DFT results

Formula, Symmetry, Functional, Spectral width of the indefinite-permittivity range [eV], ⟨ε2^inter⟩ (800–2500 nm)
CuNbTi, "P4/nmm, No. 129", r²SCAN, 0.00, 38
HfCoSi, Cmcm, r²SCAN, 0.00, 29
Al4MgSr, "P6/mmm, No. 191", r²SCAN, 0.00, 19
PtAg, P-6m2, r²SCAN, 0.00, 19
MnRhCuZn, I-4m2, r²SCAN, 0.00, 41
In2La4O, "I4/mmm, No. 139", r²SCAN, 0.00, 31
CuPd2Sc3, "P-3m1, No. 164", r²SCAN, 0.00, 13
Cu11NiCa, "C2/m, No. 12", r²SCAN, 0.00, 42